We ran ωB97M-V//ωB97X-D3(BJ) on the gas-phase dissociative ionization e⁻ + Hf(OMe)4(PMe3) → Hf(OMe)3(PMe3)⁺ + OCH3 + 2 e⁻ (remark: not checked against measurements) and found that its E_th (thermochemical, 0 K) is 8.91 eV. When the gas-phase ion-pair formation e⁻ + MoCl(NMe2) → MoCl⁻ + NMe2⁺ (rearranged) + e⁻ is calculated with ωB97M-V//ωB97X-D3(BJ) (remark: not checked against measurements; a ground state's spin is unsure), the E_th (thermochemical, 0 K) is 7.56 eV. We ran r2SCAN-D4//ωB97X-D3(BJ) on the gas-phase ion-pair formation e⁻ + SePh2 → SePh⁻ + Ph⁺ + e⁻ (remark: not checked against measurements) and found that its E_th (thermochemical, 0 K) is 8.88 eV. When the gas-phase ion-pair formation e⁻ + Nb(O)H(OiPr)2 → Nb(O)H(OiPr)⁻ + OiPr⁺ (rearranged) + e⁻ is calculated with ωB97M-V//ωB97X-D3(BJ) (remark: not checked against measurements; a ground state's spin is unsure), the E_th (thermochemical, 0 K) is 9.32 eV. When the gas-phase dissociative ionization e⁻ + Sc(NEtMe)2(OH) → Sc(NEtMe)(OH) + NEtMe⁺ (rearranged) + 2 e⁻ is calculated with B2GP-PLYP-D3(BJ)//ωB97X-D3(BJ) (remark: not checked against measurements), the E_th (thermochemical, 0 K) is 8.95 eV. We ran CCSD(T)//ωB97X-D3(BJ) on the gas-phase dissociative ionization e⁻ + SiEt3Cl → SiEt2Cl⁺ + C2H5 + 2 e⁻ (remark: not checked against measurements) and found that its E_th (thermochemical, 0 K) is 10.38 eV. When the gas-phase ion-pair formation e⁻ + Pd(NH2)(acac) → Pd(NH2)⁺ + acac⁻ + e⁻ (acac: acetylacetonato) is calculated with ωB97M-V//ωB97X-D3(BJ) (remark: not checked against measurements), the E_th (thermochemical, 0 K) is 7.80 eV. We ran PBE0-D3(BJ)//ωB97X-D3(BJ) on the gas-phase dissociative electron attachment e⁻ + SeCl(NiPr2) → Se(NiPr2)⁻ + Cl (remark: not checked against measurements) and found that its E_th (thermochemical, 0 K) is 1.33 eV. We ran ωB97M-V//ωB97X-D3(BJ) on the gas-phase dissociative electron attachment e⁻ + Pt(CO)3(CNMe) → Pt(CO)2(CNMe)⁻ + CO (CNMe: methyl isocyanide) (remark: not checked against measurements) and found that its E_th (thermochemical, 0 K) is -0.06 eV. When the gas-phase dissociative ionization e⁻ + LaH(OEt)2 → La(OEt)2⁺ + H + 2 e⁻ is calculated with r2SCAN-D4//ωB97X-D3(BJ) (remark: not checked against measurements), the E_th (thermochemical, 0 K) is 7.41 eV. We ran PBE0-D3(BJ)//ωB97X-D3(BJ) on the gas-phase dissociative electron attachment e⁻ + Zr(NMe2)3(O2CH) → Zr(NMe2)2(O2CH)⁻ + NMe2 (remark: not checked against measurements) and found that its E_th (thermochemical, 0 K) is 3.51 eV. When the gas-phase dissociative ionization e⁻ + SiMe3(SMe) → SiMe3 + SMe⁺ (rearranged) + 2 e⁻ is calculated with PBE0-D3(BJ)//ωB97X-D3(BJ) (remark: not checked against measurements), the E_th (thermochemical, 0 K) is 11.74 eV. When the gas-phase dissociative electron attachment e⁻ + Co(vtms)(CO)2(NO) → Co(vtms)(CO)2⁻ + NO (vtms: vinyltrimethylsilane) is calculated with B2GP-PLYP-D3(BJ)//ωB97X-D3(BJ) (remark: not checked against measurements; the double hybrid and the other functionals disagree), the E_th (thermochemical, 0 K) is -3.05 eV. When the gas-phase dissociative ionization e⁻ + Ge(NH2)(dmamp) → Ge(dmamp) + NH2⁺ + 2 e⁻ (dmamp: 1-dimethylamino-2-methyl-2-propoxo) is calculated with ωB97M-V//ωB97X-D3(BJ) (remark: not checked against measurements), the E_th (thermochemical, 0 K) is 14.63 eV. When the gas-phase dissociative ionization e⁻ + CrO2Et2 → CrO2Et⁺ + C2H5 + 2 e⁻ is calculated with ωB97M-V//ωB97X-D3(BJ) (remark: not checked against measurements), the E_th (thermochemical, 0 K) is 10.91 eV. When the gas-phase dissociative ionization e⁻ + Sc(allyl)3 → Sc(allyl)2 + allyl⁺ + 2 e⁻ is calculated with ωB97M-V//ωB97X-D3(BJ) (remark: not checked against measurements), the E_th (thermochemical, 0 K) is 10.99 eV.